First-principles data

Q: What does HSE06 give for BaB2SiTe6 (space group P1)?
A: The calculated band gap is 2.02 eV.

Task: estimate the DD-RSH-CAM result for Sb4O2S2TeSe (space group Cm) (+2% uniaxial strain along [010]).
Answer: calculated band gap 1.42 eV

Task: estimate the HSE06 result for TlK₂Cl₃ (space group Immm, #71) ((100) biaxial strain, ε = +1.5%).
Answer: calculated band gap 4.91 eV

Task: estimate the r²SCAN result for Mo2H (space group C2/m) (on the lattice of V2H).
Answer: calculated band gap 0.00 eV

Q: What does SOGGA give for WPdP₂ (space group P6₃/mmc, #194) (at the lattice parameters of NiWP₂)?
A: The calculated band gap is 0.00 eV.

Task: estimate the HSE06 result for HfLuGe₄ (space group Pm, #6).
Answer: calculated band gap 0.00 eV

Q: What does HSE06 give for GaAlY₆Se₄ (space group C2/m, #12)?
A: The calculated band gap is 0.00 eV.

Q: What does HISS give for MgVO3 (space group Cmcm) (-3% uniaxial strain along [001])?
A: The calculated band gap is 5.58 eV.

Task: estimate the HSE06 result for ZrTi4VN6 (space group P3m1).
Answer: calculated band gap 0.00 eV

Task: estimate the HISS result for CuIrZrMg (space group F-43m, #216).
Answer: calculated band gap 0.00 eV

Task: estimate the HISS result for Mg2Sc6N (space group Fm-3m).
Answer: calculated band gap 0.00 eV

Q: What does PBEsol give for α-PbO2-type GeO2 (space group Pbcn) (+3% shear strain between [010] and [100])?
A: The calculated band gap is 1.89 eV.
Measurements on unstrained GeO2 (rutile, P42/mnm) find a band gap of 4.68 eV.

Q: What does rev-vdW-DF2 give for Zn₂SrBa₃As₂Sb₂ (space group Pm, #6)?
A: The calculated band gap is 0.36 eV.

Task: estimate the PBEsol result for MgRuO4 (space group Pnc2).
Answer: calculated band gap 0.00 eV

Task: estimate the WC result for Sc₂O (space group P6₃mc, #186).
Answer: calculated band gap 0.00 eV

Q: What does WC give for PbO₂ (space group I4₁/amd, #141) ((100) biaxial strain, ε = +3%)?
A: The calculated band gap is 0.00 eV.
As measured, unstrained PbO2 (β, P42/mnm) has an optical gap of 1.7 eV.

Q: What does TM give for TaZrZn (space group Cmme, #67)?
A: The calculated band gap is 0.00 eV.

Q: What does HISS give for PtW₂Ti (space group Ama2, #40)?
A: The calculated band gap is 0.00 eV.

Q: What does DSH give for AlScSe₂O₆F₂ (space group Pm, #6)?
A: The calculated band gap is 6.92 eV.

Q: What does vdW-DF-C09 give for ZrS₂Br₂ (space group C2/m, #12)?
A: The calculated band gap is 1.31 eV.

Q: What does HSE06 give for Rh₅Sb₃ (space group Cmmm, #65)?
A: The calculated band gap is 0.00 eV.

Task: estimate the HSE06 result for LaYCo (space group Immm) (at 2 GPa).
Answer: calculated band gap 0.00 eV

Task: estimate the HISS result for TaWTiC₃ (space group P3m1, #156).
Answer: calculated band gap 0.00 eV

Q: What does HISS give for AgCu₂B (space group R3m, #160)?
A: The calculated band gap is 0.00 eV.